Crystal & Space group & Theory & Atomic volume [A^3/atom] \\
\hline
Ta2CS2 & P321 & r2SCAN+rVV10 & 16 \\